Computed values

crystal  space group  case  theory  remark  result
diamond cubic Si  Fd-3m  C on Si's site next to interstitial H, net spin 1 μB at charge 0 and 0 μB at charge -1  HISS  such values missed their lab check  Franck–Condon shift dFC in charge state 0, from the geometry of charge state -1 0.13 eV; Huang–Rhys S of the final charge state 0 after a vertical transition at the geometry of charge state -1 5.3; effective phonon energy ħΩ in charge state 0, along the 0/-1 configuration coordinate 24 meV; Franck–Condon shift dFC in charge state -1, from the geometry of charge state 0 0.08 eV; Huang–Rhys S of the final charge state -1 after a vertical transition at the geometry of charge state 0 4.0; effective phonon energy ħΩ in charge state -1, along the 0/-1 configuration coordinate 21 meV
ZB Ga0.75Sc0.25N containing 12.5% yttrium (cation basis)  -  zero external stress, random alloy modelled by one Ga30Sc12Y6N48 SQS  DFT-LDA  not checked against measurements  cell parameter a 4.632 Å
B1 MgO  -  pair made of boron substituting for magnesium and an interstitial hydrogen atom, charge +2, Cs symmetry, local vibrational mode: the 7th highest of 7, a bend or wag of H across its bond to O  r2SCAN meta-GGA  -  KE(defect H)/KE(mode) 0.71; mode kinetic energy fraction on O at 0.97 Å from the defect's H 0.02; angular deviation from ⟨110⟩ of the motion of the hydrogen atom in the defect 0 degrees
a-Al2O3 with 7.2 F/nm²  -  HfCl4 adsorbed, in-plane cell area 1.11 nm²  transition-state theory on ωB97M-V//r2SCAN+rVV10  not checked against measurements; includes a rearrangement of the surface; one patch of a glass that a learned potential made; the slab has a lower form  Arrhenius activation energy Ea,des for desorption of the intact molecule, T = 250 °C 1.63 eV; log10(k_des/s⁻¹) for molecular desorption at 150 °C -1.5; log10(k_des/s⁻¹) for molecular desorption at 250 °C 2.2; log10(k_des/s⁻¹) for molecular desorption at 350 °C 4.7; log10(k_des/s⁻¹) for molecular desorption at 450 °C 6.5
gaseous P(NH2)2  -  name: diamidophosphorus  ωB97M-V without VV10//ωB97X-D3(BJ)  not checked against measurements  mean electronic polarisability at zero frequency 7.26 Å3
clean tungsten (110) surface  -  reaction RuCpEt(CO)2 → Ru(C5H5)Et(CO)* + CO* (RuCpEt(CO)2 = dicarbonyl(cyclopentadienyl)(ethyl)ruthenium), in-plane cell area 1.13 nm²  r2SCAN+rVV10  an unconfirmed saddle  lower bound on the imaginary frequency of the transition state 195 cm-1
ruthenium adatom on iridium (100)  -  -  transition-state theory on RPBE with r2SCAN+rVV10's prefactor  the same calculation in r2SCAN+rVV10 missed its lab check on barriers  single-path hopping rate in the most favorable direction at 25 °C 8.3e-06 s⁻¹; single-path hopping rate in the most favorable direction at 100 °C 0.028 s⁻¹; single-path hopping rate in the most favorable direction at 250 °C 300 s⁻¹; single-path hopping rate in the most favorable direction at 400 °C 50000 s⁻¹
SiH2(OAc)⁻ formation by electron attachment to gas-phase SiH3(OAc) with loss of a neutral hydrogen atom  -  -  ωB97M-V//ωB97X-D3(BJ)  not checked against measurements  thermochemical threshold at 0 K 2.21 eV
clean (111) surface of platinum  -  one impact of a neutral 6.8 eV Xe atom, incident axis tilted 45° from the surface normal, two top-layer Pt atoms 0.44 and 1.89 Å off axis, slab T = 0 K, depth from the top host atom (+ below, − above)  r2SCAN molecular dynamics  one trajectory, not a mean  E_kin of the projectile at 1.3 fs 6.87 eV; E_kin of the projectile at 24 fs 6.91 eV; E_kin of the projectile at 44.4 fs 6.91 eV; E_kin of the projectile at 64.8 fs 6.76 eV; E_kin of the projectile at 85.8 fs 6.01 eV; E_kin of the projectile at 108.8 fs 4.62 eV
a single Cu adatom on Cu(111)  -  -  RPBE  the same calculation in r2SCAN+rVV10 missed its lab check on barriers  lowest hopping diffusion barrier 0.052 eV
SrTiO3 perovskite  -  (001) epitaxial film at a biaxial misfit strain of 0%, P1 phase  DFT-LDA  not checked against measurements; its symmetry isn't settled  strain-induced energy change ΔE from the zero-stress state 0.9 meV per formula unit; ½(σ11 + σ22) in the film plane (positive when tensile) 0.8 GPa
Cl atom transfer from adsorbed Al(CH3)BrCl to the Al-terminated Al3Ti(110) surface, leaving Al(CH3)Br*  -  -  harmonic transition-state theory on optB88-vdW//rev-vdW-DF2  the same calculation in rev-vdW-DF2 missed its lab check on barriers  log10 of the forward rate constant in s⁻¹ at 200 °C 10.4; log10 of the forward rate constant in s⁻¹ at 300 °C 10.8; log10 of the forward rate constant in s⁻¹ at 400 °C 11.1; log10 of the reverse rate coefficient in s⁻¹ per surface site at 300 °C, for unit coverages of the reacting species 12.4; log10 of the reactive sticking probability at 300 °C 0.0